compound & symmetry & system & method & absorption coefficient at 193 nm [per μm] & photovoltaic efficiency limit for an absorber thickness of 500 nm [%] & ε$_{∞}$ (IPA) & reciprocal dispersive power \\
\hline
CrO$_{6}$TbTe & P-31c, No. 163 & gap: HSE06, wavelength: 193, thickness: 500 & r2SCAN+U with independent particles and HSE06's gap & 17.69 & 0.0 & 3.75 & 40.2 \\